Formula  Space group  Case  expt.  Functional  Remark  Result
monoclinic CsKLi2Sn2S4  Cm  -  -  N12  -  average ε∞ 4.714; static refractive index n(0) averaged over directions 2.171
Cd2MgHg2ZnS6  Cm  -3% biaxial strain in the (001) plane, other dimensions held  -  PBEsol  doubtful  average ε∞ 6.766; static refractive index n(0) averaged over directions 2.601
zincblende SiC  -  sheared by +1.5% between the [110] and [001] axes  unstrained SiC (3C, F-43m): electronic permittivity = 6.52 (300 K); unstrained SiC (β, F-43m): refractive index = 2.6446 (at 616 nm)  LDA  -  average ε∞ 6.968; static refractive index n(0) averaged over directions 2.640
monoclinic CsRbPbZn2S4  Cm  -  -  r2SCAN  -  average ε∞ 5.033; static refractive index n(0) averaged over directions 2.243
orthorhombic KRbZnSe2  Ima2  -  -  PBEsol  -  average ε∞ 4.391; static refractive index n(0) averaged over directions 2.095
rhombohedral K2H6GeO6  R-3  -  -  LDA  -  average ε∞ 2.721; static refractive index n(0) averaged over directions 1.650; birefringence Δn (ne − no) 0.030
monoclinic Mg2Zn2Se3Te  Cm  -  -  PBEsol  doubtful  average ε∞ 9.334; static refractive index n(0) averaged over directions 3.055
tetragonal Fr2CaCl4  I4/mmm  -  -  r2SCAN  doubtful: two programs disagree under PBEsol  average ε∞ 2.542; static refractive index n(0) averaged over directions 1.595; birefringence Δn (ne − no) -0.001
tetragonal AgAlSnTe4  I-4  -  -  r2SCAN  doubtful  average ε∞ 9.334; static refractive index n(0) averaged over directions 3.055
rocksalt PbTe  Fm-3m  [110] axis strained uniaxially by +0.75%  unstrained PbTe (Fm-3m): electronic permittivity = 33 (300 K), refractive index = 5.48 (at 18520 nm)  PBEsol  doubtful  average ε∞ 30.20; static refractive index n(0) averaged over directions 5.496
orthorhombic RbBa2TaO5  Immm  -  -  HLE16  -  average ε∞ 3.626; static refractive index n(0) averaged over directions 1.904
tetragonal Be2Hg2ZnS5  I-4m2  [110] axis strained uniaxially by -3.6%  -  PBEsol  doubtful  average ε∞ 7.486; static refractive index n(0) averaged over directions 2.736
rhombohedral RbAsTe2  R3m  -  -  PBEsol  doubtful  average ε∞ 15.94; static refractive index n(0) averaged over directions 3.992
Mg2SiTe4  I-42m  -  -  AM05  -  average ε∞ 6.347; static refractive index n(0) averaged over directions 2.519
monoclinic Li2AlRhO4  P2/m  -  -  r2SCAN+D3(BJ)-ATM  -  average ε∞ 4.348; static refractive index n(0) averaged over directions 2.085
orthorhombic CsRbLi2Hg2Te4  Cmm2  -  -  r2SCAN  -  average ε∞ 5.032; static refractive index n(0) averaged over directions 2.243